1. monoclinic BiF6Sb in Pm, no. 6: DFT-HSE06 calculated smallest direct band-gap energy Eg,dir 5.96 eV, calculated E_gap with SO coupling 4.73 eV
2. post-aragonite strontium carbonate: r2SCAN, of the electrons alone, at long wavelengths refr. index 1.716, optical birefringence 0.178 [measured: SrCO3 (aragonite type, Pnma): refractive index = 1.62 (average over the principal directions); SrCO3 (strontianite, Pnma): size of the birefringence = 0.15 (single crystal, at 589 nm)]
3. tetragonal BeLiSi in P4/nmm, no. 129: DFT-PBEsol magnetic moment 0.0 μB per atom
4. LaC in I4/mmm: DFT-r2SCAN average volume per atom 20 A^3/atom
5. orthorhombic lead(II) iodide in Pnma, no. 62: r2SCAN, of the electrons alone optical birefringence 0.238, refr. index 2.618 [measured: PbI2 (P-3m1): refractive index = 2.7]
6. monoclinic C2SY2 in C2/m, no. 12: anisotropic Eliashberg theory in PBEsol superconducting transition temperature from anisotropic Eliashberg theory 1.3 K
7. K2(NO3)I in R3m: DFT-r2SCAN E_form -1.2 eV per atom
8. hexagonal ordered Bi2Te2.5S0.5 in P-6m2, no. 187: HSE06+D3 calculated VBM–CBM gap 0.3 eV
9. orthorhombic AuK2NaO2 in Ibam, no. 72: the Bethe-Salpeter equation (on r2SCAN's bands) Eb^BSE (lowest singlet exciton) 0.730 eV, energy separation from S1 to the first bright excitonic state 169 meV, energy spacing from the lowest singlet exciton (S1) to the first nondark one 169 meV, total oscillator strength of the first bright excitonic transition 0.14 per nm³, lowest bright exciton oscillator strength for optimally polarised light 0.4 per nm³, ΔEST 326.0 meV
10. hexagonal AuGeSc in P6_3mc, no. 186, wavelength: 633, thickness: 10: PBEsol, from the optical spectrum plasma frequency ωp of the free electrons 1.58 eV
11. orthorhombic B2CaIr2 in Fddd, no. 70: DFT-r2SCAN E_form -0.8 eV per atom
12. cubic BPd3Sc in Pm-3m, no. 221: DFT-r2SCAN ρ 8.41 g cm⁻³, signed distance to the hull of all other phases (positive above) 196 meV/atom, atomization energy per atom 5.04 eV per atom, density of states at the Fermi level 0.57 per eV per atom
13. orthorhombic SbSn2Te2 in Immm, no. 71: DFT-r2SCAN ρ 6.41 g cm⁻³, atomization energy per atom 2.88 eV per atom, density of states at the Fermi level 0.086 per eV per atom
14. LuCuTe2 in P2/m: r2SCAN, of the electrons alone, at long wavelengths optical birefringence 0.101, refr. index 3.302
15. ScMgPtGa in F-43m: DFT-PBE ρ 8.21 g cm⁻³, signed distance to the hull of all other phases (positive above) 123 meV/atom, atomization energy per atom 4.15 eV per atom, density of states at the Fermi level 0.06 per eV per atom
16. cubic SiTc in Pm-3m, no. 221: DFT-PBE average volume per atom 13 A^3/atom
17. orthorhombic iron(III) selenide in Imm2, no. 44: DFT-r2SCAN electron DOS mass 7.996 mₑ, electron effective mass in the lightest direction 0.996 mₑ, largest principal value of the conduction-band effective mass tensor 7.262 mₑ, energy separation to the next conduction band at the CBM 0.40 eV, hole density-of-states effective mass 3.353 mₑ, hole effective mass in the lightest direction 0.809 mₑ
18. orthorhombic Al4CO3S in Cmc2_1, no. 36: DFT-r2SCAN ρ 2.74 g cm⁻³, signed distance to the hull of all other phases (positive above) 19 meV/atom, atomization energy per atom 5.86 eV per atom
19. monoclinic BrCl4Zr in C2, no. 5: optB86b-vdW E_form -1.6 eV per atom
20. Bi2CdS4 in Fd-3m: DFT-HSE06 calculated smallest direct band-gap energy Eg,dir 2.45 eV, calculated E_gap with SO coupling 1.37 eV
21. orthorhombic B2C4Ca in Amm2, no. 38: DFT-r2SCAN average volume per atom 11 A^3/atom
22. tetragonal Cu4RbS2Te in P4/mmm, no. 123: DFT-r2SCAN E_form -0.5 eV per atom
23. PaIn3 in Pm-3m: DFT-r2SCAN highest magnetic moment on any atom 1.12 μB, magnetic polarization J 0.00 T, absolute value of the spin polarization at EF 0.0 %, E(lowest non-FM order) − E(FM) -30.6 meV per magnetic atom
24. ThH2Br2 in P63mc: DFT-PBEsol temperature coefficient of the bandgap dE_g/dT around 300 K, excluding thermal expansion -0.906 meV/K, ε∞ (PBEsol) 5.4, total (electronic + ionic) dielectric constant calculated with PBEsol 10.0, average polar phonon energy (PBEsol) 38 meV
25. cubic ReSbW in F-43m, no. 216: DFT-r2SCAN ρ 14.00 g cm⁻³, signed distance to the hull of all other phases (positive above) 319 meV/atom, atomization energy per atom 5.71 eV per atom, density of states at the Fermi level 0.13 per eV per atom
26. monoclinic C3Ca2 in C2/m, no. 12: DFT-r2SCAN magnetic moment 0.0 μB per atom
27. CsGe3NbO9 in R32: DFT-r2SCAN calculated smallest direct band-gap energy Eg,dir 4.46 eV
28. orthorhombic Ca3O7Ti2 in Cmc2_1, no. 36: r2SCAN, of the electrons alone, at long wavelengths refr. index 2.209, optical birefringence 0.043 [measured: refractive index = 2.22 (at 589 nm, greatest principal value)]
29. cubic BaCeKO6Pa in F-43m, no. 216: r2SCAN+rVV10 magnetic moment 0.0 μB per atom
30. monoclinic HK2NbO4 in Cm, no. 8, gap: HSE06, wavelength: 589, thickness: 500: an independent-particle absorption spectrum (r2SCAN, shifted to HSE06's gap) calculated absorption onset offset E_onset − Eg 0.77 eV, refractive index at 589 nm 1.94, Δn(589 nm) 0.081
31. cubic O3RbSb in Pm-3m, no. 221: DFT-HSE06 average volume per atom 13 A^3/atom
32. Li3BiSe3 in R3c: r2SCAN+rVV10 magnetic moment 0.0 μB per atom